formula & system & method & remark & segregation energy from a substitutional site in bulk Ru (negative if bound) [eV] \\
\hline
Ge-doped (10-12)[1-210] symmetric tilt GB in hcp Ru & substituting on the most compressed Ru site, one solute atom per 0.69 nm² & r2SCAN & this method missed its lab check & -0.83 \\